{"formula": "Hf2Te3S3", "case": "sheet, under +1% of biaxial strain in its plane", "xc": "DFT-PBE", "remark": "doubtful", "electron work function [eV]": 4.4}
{"formula": "Si3GeC2", "sg": "Cc", "case": "(010) surface, 15.1 Å film", "xc": "DFT-PBEsol", "electron work function [eV]": 4.9}